Computed values

Task: estimate the HSE06 result for HfV2O6 (C2/m).
Answer: calculated bandgap 3.0 eV

Q: What does HSE06 give for Ca$_{2}$PF (No. 141)?
A: The calculated bandgap is 1.8 eV.

Task: estimate the HSE06 result for AgSbTe (No. 12).
Answer: calculated bandgap 0.0 eV

Task: estimate the HSE06 result for Ba$_{5}$Ce$_{4}$ZrO$_{15}$ (No. 12).
Answer: calculated bandgap 4.4 eV

Q: What does r2SCANh give for BaZnO$_{2}$ (No. 152)?
A: The calculated bandgap is 3.7 eV.

Q: What does HSE06 give for Ba$_{2}$Sr$_{2}$CaTi$_{5}$O$_{15}$ (No. 6)?
A: The calculated bandgap is 3.5 eV.

Task: estimate the r2SCANh result for AgHg2BSe4 (Pmn21).
Answer: calculated bandgap 1.0 eV

As measured, HgTe (F-43m) has a band gap of 0.0 eV (zincblende, 298 K, zero-gap, direct).
Q: What does HSE06+D3 give for HgTe (F-43m)?
A: The calculated bandgap is 0.0 eV.

Q: What does HSE06 give for CaGa$_{2}$N$_{2}$ (No. 166)?
A: The calculated bandgap is 2.4 eV.

Q: What does DD-r2SCANH with spin-orbit coupling give for Ba$_{4}$Lu$_{6}$O$_{13}$ (No. 45)?
A: The calculated bandgap is 4.8 eV.

Q: What does r2SCAN give for Nb$_{4}$C$_{3}$ (No. 12)?
A: The calculated bandgap is 0.0 eV.

Q: What does HSE06 give for Ca$_{3}$SbBO$_{3}$ (No. 194)?
A: The calculated bandgap is 2.9 eV.